formula & space group & system & theory & remark & result & lab value \\
\hline
Ba$_{2}$Ni & C2/m & - & r²SCAN+rVV10 & - & average Bader volume of Ba 50.4 Å^3; average Bader volume of Ni 28.1 Å^3 & - \\
Sc$_{4}$FeTe & C2/c & - & DFT (r2SCAN) & - & C33 82.8 GPa & - \\
27R-SiC & R3m & holes & r²SCAN + spin-orbit coupling & - & Seebeck coefficient at 900 K and a carrier concentration of 1e+18 cm⁻³ 741 uV/K; Seebeck coefficient at 900 K and a carrier concentration of 1e+19 cm⁻³ 542 uV/K; Seebeck coefficient at 900 K and a carrier concentration of 1e+20 cm⁻³ 346 uV/K; Seebeck coefficient at 900 K and a carrier concentration of 1e+21 cm⁻³ 159 uV/K & - \\
pyrite-type RuS2 & Pa-3 & on the r2SCAN structure & G0W0 from HSE06 & - & theoretical smallest valence-to-conduction band separation at the same k-point 1.87 eV & smallest direct gap = 1.85 eV \\
Cu$_{2}$ZnGeTe$_{4}$ & I$\bar{4}$ & nickel substituting for zinc (NiZn) & hybrid DFT (HSE06) & - & acceptor ionization energy (0/−1) 0.37 eV; (0/−1) CTL below the CBM 0.17 eV & - \\
Rh$_{2}$PtSn$_{4}$ & R$\bar{3}$m & - & DFT (r2SCAN) & - & main component V$_{zz}$ of the EFG tensor at Pt -25.6 ×10²¹ V/m²; η$_{Q}$(Pt) 0.00 & - \\
Cs2LiAuCl6 & I4/mmm & 197Au Mössbauer spectrum & r²SCAN+rVV10 & - & Mössbauer quadrupole splitting of gold -1.38 mm/s; main component V$_{zz}$ of the EFG tensor at Au -13.0 ×10²¹ V/m²; η$_{Q}$(Au) 0.00 & - \\
BaRhIrGe$_{2}$ & I$\bar{4}$m2 & - & DFT (r2SCAN) & - & main component V$_{zz}$ of the EFG tensor at Rh 1.08 ×10²¹ V/m² & - \\
Rb2AmO3 & C2/m & - & DFT (r2SCAN) & - & μ_0M_s 0.52 T & - \\
Pd8Au2Se & Imm2 & 197Au Mössbauer spectrum & DFT (r2SCAN) & - & Mössbauer quadrupole splitting of gold 0.08 mm/s; main component V$_{zz}$ of the EFG tensor at Au 0.78 ×10²¹ V/m²; η$_{Q}$(Au) 0.33 & - \\
amorphous HfO$_{2}$ & - & palladium substituting for hafnium (PdHf) & hybrid DFT (HSE06) & this method missed its lab check; a learned potential made the glass; often inside a band & spread (1σ) across sites of the vertical defect level above E$_{v}$ for charge -3 to -4 0.63 eV & - \\
NbRh6Pt2 & C2/m & - & DFT (r2SCAN) & - & main component V$_{zz}$ of the EFG tensor at Pt -3.33 ×10²¹ V/m²; η$_{Q}$(Pt) 0.12 & - \\